## MnNiSi in Pnma, (210) surface
DFT (r2SCAN) results
γ_surf: 1.81 J m⁻²

## manganese silicide MnSi in Pnma, (012) face
DFT (r2SCAN) results
γ_surf: 1.65 J m⁻²